Simulation summary

Task: estimate the HSE06 result for β-H2CoO2.
Answer: largest spin moment on one atom 2.742 μB

Task: estimate the r²SCAN result for Pb1 Sc2 Zn1 (P4/mmm).
Answer: computed band gap 0.00 eV

Q: What does SevenNet-l3i5 (machine-learned potential) give for In2 P1 Sb1 (P3m1)?
A: The bulk modulus is 43 GPa.

Task: estimate the rev-vdW-DF2 result for O2 Sn1 Zn1 (Pm) (external pressure of 2 GPa).
Answer: lattice constant a 4.323 Å, lattice constant b 3.298 Å, lattice constant c 5.130 Å, density 5.380 g/cm³, mean distance to the nearest neighbour 1.961 Å and shortest distance from O to its first shell of neighbours 1.912 Å

Q: What does PBE give for I1 Sb2 Se8 (I422)?
A: The density of states within about 0.4 eV of the Fermi level is 0.419 states/eV per atom.

Q: What does PBEsol give for Hf1 O6 Sr2 Zr1 (I4/m) ((110) plane strained biaxially by -1.5%)?
A: The computed band gap is 3.96 eV.

Q: What does vdW-DF-cx give for K1 La1 Pt2 Sb2 (Pmm2) (biaxially strained by -1.5% in the (001) plane, cell otherwise fixed)?
A: The density of states within about 0.2 eV of the Fermi level is 0.548 states/eV per atom.

Task: estimate the PBE result for N2 Ta1 W1 (Cm) (in the unit cell of TaNbN2).
Answer: density of states within about 0.2 eV of the Fermi level 0.502 states/eV per atom

Q: What does PET-OMat-S (machine-learned potential) give for HfSi2GeO8 (P-1) (at 12 GPa)?
A: The volume is 9.1 Å³/atom.

Task: estimate the PBEsol result for Ag3 Au2 In5 Sn2 (Cm) ((001) plane strained biaxially by +2%).
Answer: density of states within about 0.4 eV of the Fermi level 0.366 states/eV per atom

Task: estimate the PET-OMat-S (machine-learned potential) result for In4As3P (P-43m) (+0.8% biaxial strain in the (001) plane).
Answer: energy relative to the unstrained cell 0.841 meV/atom and mean in-plane stress, positive in tension 0.575 GPa

Q: What does PW91 give for C1 N5 Nb2 Ti4 (P-3m1) (remark: doubtful: it includes the strain energy of another functional's geometry)?
A: The formation energy is -1.55 eV/atom.

Measurements on CoPt (tetragonal, P4/mmm) at ambient pressure find a saturation moment per atom of 1.18 μB.
Q: What does LDA give for CoPt (Pm-3m) (at 4 GPa)?
A: The net magnetic moment is 1.06 μB/atom.

Q: What does HSE06 give for Fe1 O6 Ru1 Sc2 (C2/m)?
A: The net magnetic moment is 0.60 μB/atom.

Q: What does PBEsol give for a sheet of GaTe (-1% biaxial strain in its plane)?
A: The mean distance to the nearest neighbour is 2.540 Å, the height between the outermost atoms is 5.506 Å, the shortest distance from Ga to its first shell of neighbours is 2.418 Å and the longest distance from Ga to its first shell of neighbours is 2.671 Å.

Q: What does GFN1-xTB (tight binding) give for Ge1 Si11 (Cm)?
A: The lowest optical phonon at the zone centre (negative if imaginary) is 78.07 cm⁻¹.

Task: estimate the PBEsol result for Ag2 Hg1 Si1 (F-43m).
Answer: formation energy 0.29 eV/atom

Q: What does PBEsol give for Cd3 Mg1 S2 Se2 (Amm2) (in the unit cell of MgZn3S2Se2)?
A: The computed band gap is 1.11 eV.

Q: What does PBEsol give for AuAg2Cu3 (Fmm2)?
A: The formation energy is 0.26 eV/atom.

Task: estimate the PBEsol result for Hf2 La1 O7 Sc1 (C2/c) (ordered C2 structure with 33% unlike-atom pairs).
Answer: mean electron effective mass 0.57 m_e

Q: What does LDA give for Al2 Ga3 In1 N6 (Cm)?
A: The computed smallest direct gap is 1.792 eV.

Q: What does GFN1-xTB (tight binding) give for As3 Ga7 P4 (R3m) (remark: without LO-TO splitting)?
A: The highest zone-center phonon frequency is 336 cm-1.

Task: estimate the mBJ result for Hf1 Se8 Zr3 (Pmm2).
Answer: computed smallest direct gap 1.036 eV

Q: What does HSEsol give for O6 Sn1 Sr2 Ti1 (P4/mmm)?
A: The computed band gap is 3.29 eV.

Q: What does PW91 give for Al1 Mo6 Pt1 (Pm-3)?
A: The computed band gap is 0.00 eV.

Q: What does PBEsol give for K2 Li1 S4 V1 (Fddd) ((001) plane strained biaxially by -1%)?
A: The computed band gap is 1.43 eV.

Task: estimate the PBEsol result for Si1 Ta1 (Fm-3m).
Answer: density of states within about 0.2 eV of the Fermi level 0.578 states/eV per atom and mean Fermi velocity 6.554 10⁵ m/s

Task: estimate the GFN1-xTB (tight binding) result for Al3P2As (P3m1) (remark: without LO-TO splitting).
Answer: highest zone-center phonon frequency 414 cm-1

Q: What does r2SCAN+rVV10 give for InGaO3 II?
A: The hole mass (harmonic mean over directions) is 1.601 m_e.

Q: What does r²SCAN give for Bi1 Br1 W1 (P-6m2)?
A: The density of states within about 0.2 eV of the Fermi level is 0.715 states/eV per atom.

Q: What does PBE give for Mo1 W1 (R3) (uniaxial strain ∥ [1-100]: +1%, transverse dimensions constant)?
A: The density of states within about 0.2 eV of the Fermi level is 0.424 states/eV per atom, the energy relative to the unstrained cell is 1.637 meV/atom and the uniaxial stress, positive in tension is 4.163 GPa.

Task: estimate the PBE result for K2La2Hf3O10 (I4/mmm) (on the lattice of K2La2Ti3O10).
Answer: hole mass (harmonic mean over directions) 1.942 m_e